First-principles data

compound, space group, functional, Re(ε) at 633 nm, imaginary part of the dielectric function at 633 nm
orthorhombic AuGeS, No. 38, DFT-r2SCAN, 5.5, 3.5